DFT results

When hydrogen–vacancy complex (one H in V_O) in low-density amorphous InGaZnO<sub>4</sub> with ρ = 4.75 g/cm³ (mean value over the sites) is calculated with HISS (remark: a learned potential made the glass; not checked against measurements), the lowest saddle-point energy relative to the metal-bound H state for a single hop to a hydroxyl, q = +1 is 1.47 eV and the lowest E<sub>m</sub> for one H jump from metal to metal, charge +1 is 1.74 eV.